{"compound": "O dangling bond (backed by three Hf) with F in place of the O near the interface of amorphous HfO2 on monolayer WS2", "system": "in the amorphous HfO2, 1.5 Å away from interface 2", "method": "HISS", "remark": "one site in one model; shallow levels aren't counted", "stable charge state across the band gap of monolayer WS2 [e]": 0.00}